DFT results

Formula, Case, Functional, Remark, Result
N_Ti defect 1.0 Å beneath the Si-terminated (111) surface of C54-TiSi2, "shortest axis a, longest axis c, nitrogen relaxes out of the lattice site", rev-vdW-DF2, the clean surface is partly reconstructed, signed vertical distance of N above the clean slab's top atoms -0.04 Å; N displacement from the ideal lattice site 2.16 Å; shortest d(N–Si) 1.72 Å; shortest d(N–Ti) 2.05 Å; Bader effective charge of N -1.97 e; maximum host-atom displacement Δr_max 0.44 Å
NiAl(110) slab with one N atom substituted at the Ni site 0.2 Å below its Al/Ni-terminated surface, N displaced from the lattice site after relaxation, rev-vdW-DF2, -, signed vertical distance of N above the clean slab's top atoms 0.01 Å; N displacement from the ideal lattice site 1.36 Å; shortest d(N–Ni) 1.90 Å; shortest d(N–Al) 1.91 Å; Bader effective charge of N -1.99 e; maximum host-atom displacement Δr_max 0.36 Å
interstitial nitrogen just below the molybdenum (110) surface, "least tightly bound of 6 adsorbed N per cell (10.7 per nm²), incorporated at its most favorable site up to 2.15 Å into the slab, with the others kept on the surface", rev-vdW-DF2, -, signed vertical distance of N above the clean slab's top atoms -0.89 Å; shortest d(N–Mo) 1.97 Å; distance d_N–N to the nearest neighbouring N of the overlayer 2.84 Å; Bader effective charge of N -1.44 e
interstitial nitrogen just below the copper (100) surface, "1.7 N/nm², most stable site at a depth of 2.15–4.3 Å", rev-vdW-DF2, -, signed vertical distance of N above the clean slab's top atoms -3.48 Å; shortest d(N–Cu) 1.92 Å; Bader effective charge of N -1.12 e